Simulation summary

We ran PBEsol on the band of the Hf-N stretch of N bonded to two C and Hf (mixed with the N-C stretch of CH2 bonded to C and N; the 2nd highest in wavenumber of 3 such; one mode per cell) at the reacting site after the step O-H* + Hf(NEtMe)4 → O-Hf(NEtMe)3* + HNEtMe on fully passivated Ge(100)-2×1 with one OH on each dimer atom along one side of the row and one H on each along the other (A_cell = 1.3 nm²) (remark: not checked against measurements; the product may have lower forms) and found that its infrared intensity (per cell, field normal to the surface) is 0.1 km/mol.